First-principles data

[DD-RSH-CAM] GaSb, Pt-on-Ga substitution: distance from the Pt atom to its nearest neighbour, Sb (charge 0) = 2.54 Å, displacement of the Pt atom from the lattice site (charge 0) = 0.11 Å, distance from the Pt atom to its nearest neighbour, Sb (charge -1) = 2.54 Å, displacement of the Pt atom from the lattice site (charge -1) = 0.05 Å, distance from the Pt atom to its nearest neighbour, Sb (charge -2) = 2.53 Å, displacement of the Pt atom from the lattice site (charge -2) = 0.04 Å